DFT results

## elpasolite Rb2NaNiF6 (110), 11.8 Å film
r2SCAN results
E_vac − EF: 6.28 eV

## BaMg2Au (001) (Cmcm), 16.8 Å film
BEEF-vdW results
E_vac − EF: 3.37 eV

## Ba2In6Sn (11-20) (P-3m1), 13.5 Å film
HSE06 results
E_vac − EF: 3.66 eV

## MnCo4 (100) (I4/m), 8.2 Å film
PBEsol results
E_vac − EF: 4.56 eV